formula, symmetry, system, theory, remark, result
MgGa, Pm-3m, -, optB86b-vdW, -, "density of states within about 0.2 eV of the Fermi level 0.355 states/eV per atom; mean Fermi velocity 14.78 10⁵ m/s; Drude plasma energy (mean over directions) 10.69 eV; resistivity times mean free path, ρλ (mean over directions) 6.656 10⁻¹⁶ Ω m²"
Al2CaTe4, Cccm, -, r2SCAN, doubtful, hole mass (harmonic mean over directions) 0.490 m_e
AsCoPd, F-43m, -, PBEsol+DMFT, -, calculated band gap 0.00 eV
GaIrRuV, F-43m, -, PBEsol, without LO-TO splitting, highest zone-center phonon 224 cm⁻¹
Br2Cl4K2Mn, I4/mmm, -, MN15-L, -, largest spin moment on one atom 3.773 μB
IrRuSe6Sr, P312, -, LDA, -, formation energy -0.50 eV per atom
ScZn2, P6/mmm, -, PET-MAD-S 1.6 (machine-learned potential), -, volume 17.1 Å³ per atom
Ba2Pd, I4/mmm, cell parameters taken from Sr2Pd, MACE-MPA-0 (machine-learned potential), -, lowest optical phonon at the zone centre (negative if imaginary) 42.36 cm⁻¹